low-density amorphous InGaZnO<sub>4</sub> (4.75 g/cm³), In atom (with a share of the trapped electrons; neighbours O at 2.14, 2.19, 2.19 and 2.36 Å; nearest metal Ga at 2.74 Å; 3.66 Å from the defect) at interstitial H (charge -1; as a hydroxyl; nearest metals In at 2.7 Å, In at 2.8 Å, In at 2.8 Å, Ga at 2.8 Å and Ga at 2.9 Å); r²SCAN (remark: such values missed their lab check, which had only other elements; a learned potential made the glass; it may ionize in a larger cell; metals trap two of the electrons, and in HSE06 such forms are almost never as stable as charge +1; includes a lasting rearrangement of the glass); QCC C_Q for In-115 -187 MHz; asymmetry parameter of the nuclear quadrupole interaction 0.52